1. Ru(CH₃C(CH₂)CH₃)Cl(CO)₃ adsorbed on a (100)-oriented, aluminum-terminated RuAl substrate: rev-vdW-DF2 closest Ru(ads)–Al(surf) contact 2.78 Å, closest C(ads)–Al(surf) contact 2.04 Å, closest O(ads)–Al(surf) contact 1.91 Å, closest Cl(ads)–Al(surf) contact 2.30 Å, d_max(Ru-C) within the adsorbate 2.50 Å, longest C-C bond length in the adsorbate 1.51 Å